{"formula": "Th2SbO2I", "sg": "P4mm", "case": "Cl_{I}, 1 out of 4", "xc": "DFT (PBEsol)", "lattice parameter along the a axis [Å]": 4.112, "lattice parameter c [Å]": 7.467, "avg. dopant–NN distance (13 neighbors) [Å]": 3.344, "ΔV/V (per-atom volumes) [%]": -1.673}
{"formula": "Si-I", "case": "B_{Si}, 1 out of 54", "xc": "DFT (PBE)", "lattice parameter along the a axis [Å]": 5.441, "avg. dopant–NN distance (4 neighbors) [Å]": 2.097, "ΔV/V (per-atom volumes) [%]": -1.669}